Simulation summary

[HSE06 hybrid DFT] monoclinic zirconia [P21/c, No. 14], chlorine-yttrium pair (ClO–YZr), charge +1, spin 1/2, on the O site with 3 Zr at a mean 2.09 Å, about C1 symmetry, nucleus: Zr with 7 O at 2.04 to 2.28 Å, 2.21 Å from the atom with the most spin (remark: this charge is never the stable one; the isotropic part is numerically unsure by about 3 MHz; the isotropic part lacks core polarization): a_iso(⁹¹Zr) = 8.27 MHz
[r2SCAN on HSE06 geometries] HZO [Pc, No. 7], lanthanum-lanthanum pair (LaZr–LaZr), polar orthorhombic phase, Hf and Zr in alternate (001) planes, charge -1, spin 1/2, about C1 symmetry, nucleus: Zr with 7 O at 2.02 to 2.28 Å, 2.12 Å from the atom with the most spin (remark: this charge is never the stable one; the isotropic part is numerically unsure by about 3 MHz; the isotropic part lacks core polarization; in a test radical the isotropic part was over 25% off the all-electron value): a_iso(⁹¹Zr) = 12.5 MHz